First-principles data

Mn₃Fe₂Si₃ (101̄1) surface [P6₃/mcm], outermost layer Mn, subsurface FeSi | r2SCAN | direction-averaged surface stress (tensile positive): 2.0 N/m
LaRu₃Si₂ (0001) surface [P6/mmm], outermost layer half a layer of Ru, subsurface LaSi₂ | r2SCAN | direction-averaged surface stress (tensile positive): 2.6 N/m
AgInTeS (010) surface [Cc], outermost layer Ag, subsurface InTeS | r2SCAN+rVV10 | direction-averaged surface stress (tensile positive): 0.4 N/m
Ba₂CrO₅ (001) surface [C2/m], outermost layer O, subsurface CrO | r2SCAN | direction-averaged surface stress (tensile positive): 0.4 N/m
MgInBr₃ (001) surface [Pnma], outermost layer Br, subsurface In | r2SCAN+rVV10 | direction-averaged surface stress (tensile positive): 0.0 N/m
Zr₃Co (010) surface [Cmcm], outermost layer Zr, subsurface 2 Zr | r2SCAN | direction-averaged surface stress (tensile positive): 0.1 N/m
RhSbP (001) surface [P2₁/c], outermost layer Sb, subsurface P | r2SCAN | direction-averaged surface stress (tensile positive): 0.4 N/m
delta-Pd₂Al₃ (011̄1) surface, outermost layer Al, subsurface Pd | r2SCAN | direction-averaged surface stress (tensile positive): 0.4 N/m
Ba₈NiPdAu₂ (001) surface [P2/m], outermost layer half a layer of Au, subsurface 2 Ba | r2SCAN | direction-averaged surface stress (tensile positive): 0.0 N/m
PbTe₃ (001) surface [P4/nmm], outermost layer 2 Te, subsurface Pb | r2SCAN+rVV10 | direction-averaged surface stress (tensile positive): 0.4 N/m
Pt₁₂Si₅ (110) surface [I4/m], outermost layer Pt, subsurface Si | r2SCAN | direction-averaged surface stress (tensile positive): 2.3 N/m
LaZn₂Al₂ (001) surface [I4/mmm], outermost layer half a layer of La, subsurface Zn | r2SCAN | direction-averaged surface stress (tensile positive): 0.8 N/m